According to DFT (r2SCAN), Ru segregated at the Σ9 (114)[1-10] symmetric tilt grain boundary in fcc Ir (energetically preferred site, 1.25 nm² of boundary area per solute atom) has a distance between the ruthenium solute and its closest iridium neighbor of 2.68 angstrom, a Q_Bader(Ru solute) of 0.39 e and a Voronoi atomic volume of segregated Ru of 14.1 Å^3.